{"formula": "ReN2Cl3", "sg": "Cm", "xc": "r2SCAN+rVV10", "volume per atom [Å^3/atom]": 26.9}